compound  symmetry  functional  remark  E_f [eV/atom]  lab value
cuprous oxide  #63  r²SCAN  -  -0.39  Cu2O (cuprite, Pn-3m): formation enthalpy = -168.6 kJ/mol (298 K)
Pb₂SnZnTe₄  #6  r²SCAN  -  -0.34  -
Ge₄As₃P  #107  r²SCAN  -  0.09  -
Na₂Pt  #225  MACE-MPA-0+D3(BJ) (machine-learned potential)  -  0.17  -
Gd₂Cu₂GeSn  #187  SevenNet-l3i5 (machine-learned potential)  -  -0.62  -
TiMoSi2  Immm  RPA@r²SCAN  doubtful: it includes the strain energy of another functional's geometry  -0.28  -
Sr₂AgAuNi₂Si₄  #21  rev-vdW-DF2  doubtful: it includes the strain energy of another functional's geometry  -0.43  -
LaAgPt₂Al₂  #66  r²SCAN-L  -  -0.80  -
KIBr₂  #194  BEEF-vdW  -  -1.15  -
MgCdZn₂Se₄  #121  WC  doubtful: it includes the strain energy of another functional's geometry  -0.77  -
NbMo₅  #65  PET-OMAD-S (machine-learned potential)  -  -0.05  -
SrCdO₂  #62  r²SCAN+D3(BJ)-ATM  -  -2.17  -
Cu₆TaVS₈  #115  r²SCAN  -  -0.74  -
MoW₂AlN₄  #156  GGA-PBEsol  -  -0.49  -
Mg₂Si₂P₃Bi  #5  PET-OMat-S (machine-learned potential)  -  -0.24  -
VSnO2  R-3m  r²SCAN  -  -1.88  -
YScZnAg  F-43m  r²SCAN  -  -0.34  -
Ca₃RhC₄  #12  optB88-vdW  doubtful: it includes the strain energy of another functional's geometry  -0.35  -
Li₂InGaSe₂Te₂  #5  PET-OMat-S (machine-learned potential)  -  -0.76  -
Y3LuZn2In2  P-4m2  PET-OMat-S (machine-learned potential)  -  -0.43  -
Sn₂PtS₄Se₂  #12  HSE06+D3(BJ)  -  -0.57  -
RbAu₃S₂  #164  HSE  -  -0.53  -
CaMg5P4  P-3m1  MS1  -  -0.89  -
MgTiCu2Ga2  P-3m1  HSE  doubtful: it includes the strain energy of another functional's geometry  -0.31  -